Simulation summary

DFT-r2SCAN run on BaAsP2 (P-1) finished: me* = 0.44 m0
DFT-HSE06 run on Zr2WTi2C5 (R-3m), boron on the carbon site (BC) (next to 6 Ti), 1/20 substitution finished: DOS within ~0.4 eV of EF = 0.176 states/eV per atom
DFT-PBEsol run on B8 aluminum phosphide, neutral phosphorus antisite on the aluminum site (PAl), 72-atom host supercell, P-rich regime (remark: doubtful) finished: defect formation enthalpy ΔHf = 0.48 eV
SevenNet-0 (machine-learned potential) run on ordered Ba2Zn0.25Hg0.75As0.5P1.5 (P1) (remark: doubtful: it relaxed to a cell whose proportions differ from the given one's by over 8%) finished: bulk elastic modulus = 33 GPa
r2SCAN+D3(BJ) run on CaCuF6 (R-3), neutral H interstitial, 32-atom cell finished: DOS within ~0.4 eV of EF = 0.225 states/eV per atom, degree of spin polarisation around EF = 98.44 %, M_tot per cell = 5 μ_B, largest local magnetic moment (spin contribution) = 0.787 μ_B
DFT-PBEsol run on Mg4NiAu2 (R-3m) finished: minimum optical phonon frequency ω_min at the Γ point (imaginary modes negative) = 55.74 cm-1
DFT-PBEsol run on YPt2Si(100) (Pnma), slab thickness = 3.6 Å finished: vacuum work function = 4.11 eV
DFT-PBEsol run on Nb2Rh(101) (I4/mcm), slab thickness = 6.0 Å finished: DOS within ~0.2 eV of EF = 1.071 states/eV per atom
HSE12s run on ordered Sr4.5Ca0.5Si3 (C2/m), neutral strontium vacancy (VSr) (site 2 of 3), supercell size: 32 atoms finished: DOS within ~0.4 eV of EF = 0.496 states/eV per atom
DFT-HSE06 run on Sc2ZrS3 (P63/mmc), neutral sulfur self-interstitial (S_i), supercell size: 36 atoms finished: DOS within ~0.4 eV of EF = 0.374 states/eV per atom
r2SCAN+SOC run on AgSn2InTe4 (P2/m), neutral Ag vacancy, 32-atom cell finished: DOS within ~0.4 eV of EF = 0.375 states/eV per atom
DFT-r2SCAN run on Nb4VSi3 (C2/c), neutral vanadium vacancy (Vac_V), supercell size: 32 atoms finished: DOS within ~0.4 eV of EF = 0.597 states/eV per atom
DFT-r2SCAN run on ordered HgS0.25Se0.75 (P3m1), phosphorus on the sulfur site (PS), 1/4 substitution finished: cell parameter a = 4.311 angstrom, lattice parameter c = 14.26 angstrom, average nearest-neighbor distance at the 4-coordinate dopant site = 2.463 angstrom, ΔV_atom/V_atom = -0.482 %
HSEsol run on Ba2Au5As3 (P-4m2), neutral krypton interstitial (Kr_i), supercell size: 30 atoms finished: DOS within ~0.4 eV of EF = 0.234 states/eV per atom
r2SCAN+rVV10 run on Sc6IrCo5(010) (Cmmm), slab thickness = 13.1 Å finished: magnetization M = 0.19 μ_B/atom
DFT-r2SCAN run on A15 Mo3Pt (Pm-3n), Ga substituting for Pt, 1 in 8 finished: cell parameter a = 4.980 angstrom, average nearest-neighbor distance at the 12-coordinate dopant site = 2.759 angstrom, ΔV_atom/V_atom = -0.283 %